First-principles data

A two-dimensional (2D) nanosheet of 14H-CdI2 (number of layers: 2) was studied in PBE+D3(BJ), where its electron affinity equals 3.91 eV.

Within r2SCAN, GeSiO4 (space group C2221) (remark: doubtful: it includes the strain energy of another functional's geometry) is found to have a formation energy of -2.37 eV/atom.

Within PET-OMAD-S (machine-learned potential), the (001) surface of Hg2P3Cl (space group C2/c) (3.7 Å film) is found to have a surface energy of 0.36 J/m2.

Within r2SCAN, the neutral point defect Mo_{i} in AlKMo2O8 (space group P-3m1) (36-atom supercell, referenced to the pure elements) (remark: doubtful: it includes the strain energy of another functional's geometry) is found to have a formation energy of 4.10 eV.